Computed values

According to ωB97M-V//PBE0-D3(BJ), the gas-phase reaction [IrCl(CO)2]2 → 2 IrCl(CO)2 (remark: not checked against measurements) has a dissociation enthalpy at 298 K of 246.4 kJ/mol, a Gibbs energy of reaction at 298 K and 1 bar of 188 kJ/mol, a Gibbs energy of reaction at 500 K and 1 bar of 146 kJ/mol and a Gibbs energy of reaction at 700 K and 1 bar of 105 kJ/mol.